DFT results

| Formula | Method | Remark | Result |
|---|---|---|---|
| P63/mmc Lu(10-10) on Fm-3m LiCl(100) | r2SCAN+rVV10 | this method failed a lab check: work of separation | work of separation per unit area 0.561 J/m² |
| Fe2O3(0001) on Na2Te(111) | r2SCAN+rVV10 | - | work of separation per unit area 1.59 J/m²; closest atomic contact across the interface 2.34 Å; dipole potential step across the interface 1.93 eV |
| PbClF(001) on Cu2CdGeSe4(001) | r2SCAN+rVV10 | - | work of separation per unit area 0.421 J/m²; closest atomic contact across the interface 2.68 Å; dipole potential step across the interface 0.189 eV |
| Fm-3m Al(111) on Fm-3m BaF2(111) | r2SCAN+rVV10 | this method failed a lab check: work of separation | work of separation per unit area 0.455 J/m² |
| Au(100) on CuGaO2(01-12) | r2SCAN+rVV10 | this method failed a lab check: work of separation | work of separation per unit area 1.16 J/m² |
| Hf(0001) on PtSb(10-10) | r2SCAN+rVV10 | - | work of separation per unit area 3.27 J/m²; closest atomic contact across the interface 2.64 Å; V_CPD 0.0128 eV |
| Ar(111) on ThSiO4(100) | r2SCAN+rVV10 | - | work of separation per unit area 0.214 J/m²; closest atomic contact across the interface 3.37 Å; dipole potential step across the interface -0.536 eV |
| NaCl(100) on Bi2OS2(001) | r2SCAN+rVV10 | - | work of separation per unit area 0.520 J/m²; closest atomic contact across the interface 2.91 Å; dipole potential step across the interface -0.283 eV |
| PrOBr(001) on CdTe(100) | r2SCAN+rVV10 | - | work of separation per unit area 0.186 J/m²; closest atomic contact across the interface 3.22 Å; dipole potential step across the interface -0.350 eV |
| CaS(100) on Ba2CaWO6(001) | r2SCAN+rVV10 | - | work of separation per unit area 1.29 J/m²; closest atomic contact across the interface 2.26 Å; dipole potential step across the interface 1.94 eV |
| MgO(100) on CsF(100) | r2SCAN+rVV10 | - | work of separation per unit area 0.457 J/m²; closest atomic contact across the interface 2.24 Å; dipole potential step across the interface 2.56 eV |
| Fm-3m Cu(111) on P63/mcm Hf5Si3(0001) | r2SCAN+rVV10 | - | work of separation per unit area 3.52 J/m²; closest atomic contact across the interface 2.29 Å; V_CPD 1.62 eV |
| MgTe2(100) on monoclinic HfZrO4(001) [ferroelectric hafnia (100)] | r2SCAN+rVV10 | - | work of separation per unit area 0.819 J/m²; closest atomic contact across the interface 2.04 Å; dipole potential step across the interface 0.292 eV |
| Fm-3m NaBr(100) on Pm-3m SrTiO3(100) | r2SCAN+rVV10 | - | work of separation per unit area 0.650 J/m²; closest atomic contact across the interface 2.47 Å; dipole potential step across the interface 0.839 eV |
| Ag2BaS2(10-11) on Cu2HgSiSe4(010) | r2SCAN+rVV10 | - | work of separation per unit area 0.432 J/m²; closest atomic contact across the interface 2.28 Å; dipole potential step across the interface -0.498 eV |
| LiBr(100) on La2Si2O7(011) | r2SCAN+rVV10 | - | work of separation per unit area 0.824 J/m²; closest atomic contact across the interface 1.86 Å; dipole potential step across the interface 2.16 eV |